At the LAK ΔSCF on r2SCAN geometries level, a metal with a share of the trapped electrons at interstitial H (charge -1; with two electrons trapped on metals) in amorphous indium gallium zinc oxide with an atomic ratio of In:Ga:Zn = 10:1:1 (remark: not checked against measurements; a learned potential made the glass; most sites may ionize in a larger cell; some sites aren't minima in HSE06; most sites include a lasting rearrangement of the glass; most sites are probably less stable than at charge +1) shows a 1σ scatter in ΔE_B(In 3d) over 43 sites where the atom is In of 0.22 eV.

At the HSE06 ΔSCF on r2SCAN geometries level, the nearest metal to an H on metal at an O vacancy holding one H (charge -1; with two electrons trapped on metals) in indium zinc oxide (amorphous, 5 In per 1 Zn) (remark: not checked against measurements; a learned potential made the glass; most sites may ionize in a larger cell; some sites aren't minima in HSE06; most sites are probably less stable than at charge +1) shows a 1σ scatter in ΔE_B(In 3d) over 11 sites where the atom is In of 0.32 eV.

According to r2SCAN ΔSCF, a metal with a share of the trapped electrons at interstitial H (charge -1; with two electrons trapped on metals) in amorphous In-Ga-Zn oxide (In:Ga:Zn = 4:2:3) (remark: not checked against measurements; a learned potential made the glass; most sites may ionize in a larger cell; some sites include a lasting rearrangement of the glass; most sites are probably less stable than at charge +1) has a 1σ scatter in ΔE_B(In 3d) over 30 sites where the atom is In of 0.28 eV.

At the LAK ΔSCF on r2SCAN geometries level, the nearest metal to an H on metal at an O vacancy holding one H (charge -1; with two electrons trapped on metals) in amorphous In-Ga oxide (In:Ga = 2:1) (remark: not checked against measurements; a learned potential made the glass; most sites may ionize in a larger cell; some sites include a lasting rearrangement of the glass; most sites are probably less stable than at charge +1) shows a 1σ scatter in ΔE_B(In 3d) over 8 sites where the atom is In of 0.36 eV.

According to HSE06 ΔSCF on r2SCAN geometries, the nearest metal to an H on metal at an O vacancy holding one H (charge -1; with two electrons trapped on metals) in InGaZnO4 with an amorphous structure (remark: not checked against measurements; a learned potential made the glass; most sites may ionize in a larger cell; some sites include a lasting rearrangement of the glass; most sites are probably less stable than at charge +1) has a 1σ scatter in ΔE_B(In 3d) over 16 sites where the atom is In of 0.29 eV.